Computed values

SevenNet-l3i5 (machine-learned potential) predicts that hexagonal BaSiTeO₆ (P-6c2) has a compression modulus of 101 GPa. SevenNet-0+D3(BJ) (machine-learned potential) predicts that trigonal SnPtS₄ (P-3m1) has a compression modulus of 54 GPa. SevenNet-0 (machine-learned potential) predicts that tetragonal TaAuPtPd (I-4m2) has a compression modulus of 241 GPa. PET-MAD-S 1.6 (machine-learned potential) gives tetragonal BaLu₂ZnSe₅ (I4/mcm) a compression modulus of 64 GPa.